Simulation summary

Within DD-PBE0 on HSE06 geometries, the Si(Hf)-N(i) associate in monoclinic hafnium dioxide in P2_1/c (charge 0, spin 1/2, about C1 symmetry, nucleus: Si with 4 O at 1.68 to 1.85 Å and 1 N at 1.87 Å, part of the defect, 1.87 Å from the atom with the most spin) (remark: this charge is never the stable one; the isotropic part lacks core polarization) is found to have an isotropic part of the ²⁹Si hyperfine tensor of 32.0 MHz and an anisotropic part b of the silicon-29 hyperfine interaction (where A∥ = a + 2b) of 0.60 MHz. wurtzite AlN with Zn on 8.33% of the cation sites and Ti on 8.33% of the cation sites ((0001) film at +2% biaxial strain, one quasi-random Al40Zn4Ti4N48 cell, single domain) was studied in r2SCAN (remark: not checked against measurements), where its C11 equals 340 GPa, its C12 equals 116 GPa, its C13 equals 110 GPa, its C33 equals 275 GPa and its C44 equals 117 GPa. The reaction Zr(CH3CN)* + 4 F* → Zr vacancy + ZrF4(CH3CN)(g) at a top Zr atom (originally bonded to 6 F) on β-ZrF4(100) (1.54 nm² cell) was studied in RPBE//r²SCAN+rVV10 (remark: not checked against measurements), where its ΔE_des of the etch product equals 0.74 eV. LuNiSi2 in Cmcm (r2SCAN structure, axes a < c < b) was studied in LAK, where its ballistic conductance per unit area across the (001) plane equals 0.590 ×10¹⁵ S/m², its ballistic conductance per unit area across the (100) plane equals 0.549 ×10¹⁵ S/m², its ballistic conductance per unit area across the (010) plane equals 0.424 ×10¹⁵ S/m², its ballistic conductance per unit area across the (110) plane equals 0.548 ×10¹⁵ S/m², its ballistic conductance per unit area across the (101) plane equals 0.562 ×10¹⁵ S/m² and its ballistic conductance per unit area across the (011) plane equals 0.586 ×10¹⁵ S/m². Within r²SCAN-D4//ωB97X-D3(BJ), the gas-phase ion-pair formation e⁻ + HfCpMe3 → HfMe3⁺ + Cp⁻ + e⁻ (remark: not checked against measurements) is found to have a reaction threshold energy from thermochemistry at 0 K of 8.98 eV. wurtzite AlN with Ca on 8.33% of the cation sites and Ti on 8.33% of the cation sites ((0001) film at -2% biaxial strain, one quasi-random Al40Ca4Ti4N48 cell) was studied in r²SCAN+rVV10, where its mean Born effective charge of N, ⊥ c equals -2.62 e and its mean Z*∥(N), parallel to c equals -2.78 e. Within RPBE//rev-vdW-DF2, the reaction Co(acac)2(g) + 2 SiH4(g) → CoSi2(s) + 2 CH2CCHCCH(g) + 3 H2(g) + 4 H2O(g) (acac: acetylacetonate) (remark: this method missed its lab check, putting depositions too far uphill) is found to have an electronic reaction energy ΔEr of 4.99 eV, a free energy change of the reaction at 200 °C, 1 bar of each gas of 0.20 eV, a free energy change of the reaction at 300 °C, 1 bar of each gas of -0.72 eV and a free energy change of the reaction at 400 °C, 1 bar of each gas of -1.64 eV. The reaction Si-N + HF → Si-F + H-N of one molecule with one Si-N bond in hydrogenated amorphous silicon carbonitride (a-SiCN:H, 39 at.% H, Si36N22C28H54 cell) (at one 1.72 Å bond picked as typical, with the attacked Si bonded to 3 N and 1 C, and the leaving N to 1 H and 2 Si at angles of 118° and 128° to the bond) was studied in r²SCAN+rVV10 (remark: the glass is a bond-switching model; other bonds change too; the highest of 3 saddles; rough, as the saddle's unstable mode wasn't resolved; a higher saddle may lie on the way), where its zero-point vibrational energy (ZPVE) correction to the saddle-point energy relative to the free molecule and the gas-free glass equals 0.13 eV. the gas-phase dissociative ionization e⁻ + SnF4(py) → SnF4⁺ + pyridine + 2 e⁻ (py: pyridine) was studied in r²SCAN-D4//ωB97X-D3(BJ) (remark: not checked against measurements), where its reaction threshold energy from thermochemistry at 0 K equals 14.98 eV. Within r²SCAN+rVV10, the reaction N-H* + Mo(NtBu)2(NMe2)2 → N-Mo(NtBu)2(NMe2)* + HNMe2 (Mo(NtBu)2(NMe2)2 = bis(tert-butylimido)bis(dimethylamido)molybdenum) on amorphous Si3N4 with 4.3×10¹⁴ cm⁻² NH2 and 4.3×10¹⁴ cm⁻² NH (2.33 nm² cell) (remark: this method missed its lab check on barriers; its edge-sharing tetrahedra may be unusually reactive; one patch of a glass that a learned potential made; the slab has a lower form) is found to have an activation barrier from the adsorbed state of 0.69 eV and a transition-state energy relative to the separated reactants of -0.42 eV. antipolar orthorhombic (Pbca) ZrO2 with Y on 6.25% of the cation sites and compensating vacancies on 1.56% of the O sites (clamped to the polar phase's (111) plane at +3% biaxial strain, in its own lowest orientation, one quasi-random Zr30Y2O63 cell) was studied in PBEsol (remark: not checked against measurements), where its calculated band gap (counting any defect levels) equals 3.6 eV. One H2 molecule in hydrogen-containing amorphous carbon (36 at.% H, cell formula C96H54) (at one cell's lowest site, centred 2.8 Å from the nearest atom of the undisturbed glass, closest contact H to H 2.56 Å, at rest) was studied in r²SCAN+rVV10 (remark: the glass is a bond-switching model), where its highest harmonic normal-mode frequency of the gas species with the glass network fixed equals 4340 cm⁻¹, its 2nd highest harmonic normal-mode frequency of the gas species with the glass network fixed equals 160 cm⁻¹ and its 3rd highest guest harmonic frequency in the frozen-host approximation equals 150 cm⁻¹. Within G₀W₀@r²SCAN + r²SCAN relaxation energies, Si(Se) in zinc blende ZnSe in F-43m (remark: a charge may not be stable; an unsure finite-size correction; may be too deep; the host's gap may be too narrow; not converged with the cell's size; not checked against measurements) is found to have a (4+/2+) defect level above the top of the valence band of 0.32 eV. A surface O atom (bonded to H and 2 Al; donating an H bond to O; 2.5 Å below the adsorbate-free surface's top heavy atom) beside reacted AlMe3 (split into C2H6Al (on O) and CH3 (on Al)) on amorphous Al2O3 with 7.2 OH groups/nm² (coverage 0.90 per nm²) was studied in r²SCAN+rVV10 (remark: one small patch, and a learned potential made the glass; the surface is metastable, as it has a lower form; other products may be lower), where its internuclear distance of the oxygen-hydrogen bond equals 1.00 Å, its internuclear distance of the oxygen-aluminum bond equals 1.80 Å and its H-to-acceptor separation in the H bond donated to oxygen equals 1.77 Å. Within scalar-relativistic CCSD(T), a two-atom system of uncharged Mg and Ba in free space (lowest electronic state found, spin-unrestricted) (remark: unlike r2SCAN's) is found to have a twice the total spin projection (2S_z) at 0.8 Å of 2, a twice the total spin projection (2S_z) at 0.9 Å of 2, a twice the total spin projection (2S_z) at 1 Å of 2 and a twice the total spin projection (2S_z) at 3 Å of 0.00. α-quartz SiO2(0001) with a geminal silanol density of 9.7 nm⁻², after 9.7 nm⁻² of surface OH was swapped for Cl (1.44 nm² cell) was studied in r²SCAN+rVV10 (remark: a rebuilt layer, which a real surface needn't reach), where its shift of the vacuum level from the unmodified surface, relative to the potential deep in the slab equals 0.38 eV.